DFT results

[rVV10] Pd2TeSeO6 (Cm): V/N = 15.1 Å^3/atom
[HSE06] Mg2Cd2TeSe3 (Cm): crystallographic density Dx = 4.529 g/cc, average nearest-neighbor distance = 2.628 Å, cell length a = 12.30 Å, b = 8.732 Å, length of lattice vector c = 8.713 Å, β (conventional cell) = 90.01 °
[HSE06] LiZrCoPb (P4222): calculated Eg = 0.00 eV
[PBEsol] SnPb4Se5 (R-3m): V/N = 28.0 Å^3/atom